Compound, Space group, Method, C44 [GPa], Poisson's ratio ν_H in the Hill approximation, Polycrystalline longitudinal sound velocity [km/s], "Speed of sound (shear waves, polycrystal) [km/s]", Debye temperature derived from elastic moduli [K], experiment
ScInO3, R3c, MACE-MPA-0 (machine-learned potential), 70.88, 0.308, 6.857, 3.614, 516.6, -
anatase-type ZrO2, I41/amd, r2SCAN, 19.65, 0.399, 7.101, 2.911, 403.6, "ZrO2 (phase not stated): Poisson's ratio 0.31 (engineering ceramic), longitudinal speed of sound 7020 m/s (ceramic, sample density 5.70 g/cm3), transverse speed of sound 3660 m/s (ceramic, sample density 5.70 g/cm3)"